Computed values

According to harmonic transition-state theory on optB88-vdW//rev-vdW-DF2, the reaction SiI3OCH(CH3)2* → CH3CH(CH3)O* + SiI3* on Si-terminated C49-TiSi2(021) (axes a < c < b) (remark: the same calculation in rev-vdW-DF2 missed its lab check on barriers; the surface itself rearranges; an adsorbate has partly split; only an estimate, as no saddle converged; further bonds break past the saddle) has a log₁₀(k_−1/s⁻¹), reverse step, per site with θ = 1 for each reacting adsorbate, T = 300 °C of -0.8.